First-principles data

HSE06+D3(BJ) gives monoclinic TiMoSe4 (C2/m) a mean density of states in a window of roughly ±0.4 eV centred on EF of 0.360 states/eV per atom.